DFT results

inward diffusion of B at the Cu(110) surface, 1.8 B atoms/nm², from its most stable site up to 2.15 Å deep to that 2.15 to 4.3 Å deep
functional: BEEF-vdW on rescaled rev-vdW-DF2 geometries
remark: not checked against measurements; a host atom moved far off its site
overall barrier height excluding zero-point energy: 0.83 eV

outdiffusion of atomic nitrogen at the nickel/silicon-terminated NiSi(010) surface, lattice axes b < a < c, N coverage 5.2 nm⁻² (3 atoms per cell), most weakly bound adatom moved from its most stable site up to 2.15 Å deep to its most stable surface site, other adatoms remaining on the surface
functional: r2SCAN+rVV10 on rescaled rev-vdW-DF2 geometries
remark: not checked against measurements
overall barrier height excluding zero-point energy: 0.19 eV

GaF3(01-12) slab at its fivefold-coordinated site, ligand transfer F* + BBr3 → Br* + BFBr2, which hands Br to a top Ga atom (originally bonded to 5 F), 2.01 nm^2 surface supercell
functional: ωB97M-V//r2SCAN+rVV10
remark: r2SCAN+rVV10 missed its lab check on barriers; a lower path may exist; a more strongly bound state lies off this path; the saddle may be that of another motion
max_(i<j) (Ej − Ei) along the reaction path, including desorption: 0.36 eV

Cl diffusion into the Al-terminated Al3Ta(110) surface, chlorine at 1.4 atoms/nm², surface-to-subsurface, from the lowest-energy surface site to the lowest-energy site 2.15–5 Å deep
functional: r2SCAN+rVV10 on rescaled rev-vdW-DF2 geometries
remark: not checked against measurements; the saddle leads to a state with a displaced host atom
overall barrier height excluding zero-point energy: 7.62 eV

amorphous HfF4, ligand transfer F* + TiCl4 → Cl* + TiFCl3, which hands Cl to a top Hf atom (originally bonded to 6 F), 1.39 nm² cell
functional: rev-vdW-DF2//r2SCAN+rVV10
remark: r2SCAN+rVV10 missed its lab check on barriers; a higher saddle may lie on the way; a lower path may exist; a more strongly bound state lies off this path; one site of one small amorphous model
max_(i<j) (Ej − Ei) along the reaction path, including desorption: 0.59 eV

ZrF4(100) in the β phase, ligand transfer F* + SiHCl(CH3)2 → Cl* + SiHF(CH3)2, which hands Cl to a top Zr atom (originally bonded to 6 F), 1.54 nm^2 surface supercell
functional: ωB97M-V//r2SCAN+rVV10
remark: r2SCAN+rVV10 missed its lab check on barriers; a more strongly bound state lies off this path
max_(i<j) (Ej − Ei) along the reaction path, including desorption: 0.90 eV

hydroxylated wurtzite ZnO(0001), with 5.6 bridging OH per nm², reaction OH* + H2O2 → OOH* + H2O (surface group's replacement), 1.08 nm² cell
functional: HSE06-D3(BJ)//r2SCAN+rVV10
remark: not checked against measurements; no saddle was found; the barrier from the intact adsorbed state is unknown; the polar slab has an unscreened field; the product isn't quite the equation's
ΔE‡_overall, largest rise from any state to a subsequent one, desorption step included: 0.93 eV

Si(100)-(2×1):H (one H per dimer atom), reaction Si-H* + Zr(NEtMe)4 → Si-NEtMe* + ZrH(NEtMe)3 (ligand's swap with surface hydrogen), slab area 1.18 nm² per cell
functional: RPBE//r2SCAN+rVV10
remark: not checked against measurements; the saddle covers only part of the step
effective activation barrier E_eff (maximum height of any state above any preceding state, desorption included): 2.07 eV

inward diffusion of O at the N-terminated ε-TaN(10-11) surface, 9.5 O/nm² (8/cell), weakest-bound adatom, surface → subsurface (≤ 2.15 Å deep), most stable site of each, rest on the surface
functional: BEEF-vdW on rescaled rev-vdW-DF2 geometries
remark: not checked against measurements; the layer reconstructs the surface, and other reconstructions may be lower; metastable, as a structure with a displaced host atom lies lower; the highest saddle may be that of a move along the surface; the saddle leads to a state with a displaced host atom
overall barrier height excluding zero-point energy: 2.15 eV

migration of the C atom from a deeper site toward the Sc-terminated (010) surface of ScSi, a, b, c with c < a < b, 1.7 atoms of C per nm², segregation from the most stable site ≤ 2.15 Å deep to the most stable surface site
functional: BEEF-vdW on rescaled rev-vdW-DF2 geometries
remark: not checked against measurements; a host atom moved far off its site; run without spin, though it may be magnetic
overall barrier height excluding zero-point energy: 1.29 eV

GaN(10-10), with one NH2 on each top Ga and one H on each top N, etch step *Ga + *NH2 + HF(g) + H2O(g) → *Ga-F + H2O(g) + NH3(g) (HF turning NH2 into NH3, with H2O as the proton's relay), 0.99 nm² cell
functional: r2SCAN+rVV10
remark: not checked against measurements; a better way to the gas may need less
ΔE_overall (maximum of later-state minus earlier-state energy, incl. desorption): 0.99 eV

hydroxylated α-Al2O3 substrate, (0001) face, bridging OH site density 15.3 nm⁻², reaction O-H* + O-Zr(NMe2)3* → (O)2Zr(NMe2)2* + HNMe2 (later ligand exchange; following O-H* + Zr(NMe2)4 → O-Zr(NMe2)3* + HNMe2; the grafted Zr is bonded to one O and two OH of the surface), periodic surface cell, 1.37 nm²
functional: rev-vdW-DF2//r2SCAN+rVV10
remark: r2SCAN+rVV10 missed its lab check on barriers; the path ends above the lowest product, and the step's own rise may be far lower
ΔE‡_overall, largest rise from any state to a subsequent one, desorption step included: 0.80 eV